With HSE, we obtain for Os on the In site (OsIn) in bixbyite In₂O₃ (Ia-3) (charge +1, spin 1, on the In site with 6 O at a mean 2.18 Å, about Ci symmetry, nucleus: In with 6 O at 2.12 to 2.29 Å, 3.35 Å from the atom with the most spin, mean of 2 alike) a net spin on the atom (in its Voronoi cell) of 0.011 electrons, a net s spin on the atom (in its PAW sphere) of 0.008 electrons, a net p spin on the atom (in its PAW sphere) of 0.005 electrons and a net d spin on the atom (in its PAW sphere) of 0.001 electrons.